Calculated properties

| formula | case | theory | remark | result |
|---|---|---|---|---|
| a-SiO2 slab with 4.1 surface OH per nm² | reaction O-H* + Ru(EtCp)2 → O-Ru(EtCp)* + EtCpH (Ru(EtCp)2 = bis(ethylcyclopentadienyl)ruthenium) at a full inhibitor layer of 1,3-dimethylimidazol-2-ylidene (bound by IMe + H* → C5H9N2*; 0.7 per nm²), 1.45 nm² cell, gas at 10 Pa | transition-state theory on r2SCAN+rVV10 | not checked against measurements; one patch of a glass that a learned potential made; the slab has a lower form; with estimated vibrations | log10(A_des / s⁻¹) for the gaseous product at 250 °C 20.5 |
| a-HfO2 slab with 6.7 surface OH per nm² | reaction O-H* + Hf(NEtMe)4 → O-Hf(NEtMe)3* + HNEtMe (Hf(NEtMe)4 = tetrakis(ethylmethylamido)hafnium) at a full inhibitor layer of (dimethylamino)trimethylsilane (bound by SiMe3(NMe2) + H* → SiC3H9* + C2H7N; 2.5 per nm²), 1.19 nm² cell, gas at 10 Pa | transition-state theory on r2SCAN+rVV10 | not checked against measurements; a surface atom is drawn up, over an unknown barrier; one patch of a glass that a learned potential made; other bonds change too; with estimated vibrations | log10(A_des / s⁻¹) for the gaseous product at 250 °C 20.0; lg(k_des/s⁻¹) for gaseous product desorption, T = 250 °C 10.4 |